Simulation summary

PBE+D3(BJ) run on HfTeS2 (space group P21/m) finished: mean density of states in a window of roughly ±0.4 eV centred on E_F = 0.105 states/eV per atom
r2SCAN run on AgCuIn4 (space group I422), Mg replacing Ag, substitution level 1/4 (remark: doubtful: it includes the strain energy of another functional's geometry) finished: energy of substitution = 0.1 eV
LDA run on TiMoS2Se2 (space group P-6m2), neutral O interstitial, 24 atoms/cell (remark: doubtful: the average over energy may be far from the value at the Fermi level itself, and can even change the other way) finished: mean density of states in a window of roughly ±0.4 eV centred on E_F = 0.268 states/eV per atom
PBE run on InGa2AlO6 (space group Cm), neutral O-site vacancy (next to 1 Al and 2 Ga), vs. pure elements, 30 atoms/cell (remark: doubtful: it includes the strain energy of another functional's geometry) finished: energy of formation = 5.2 eV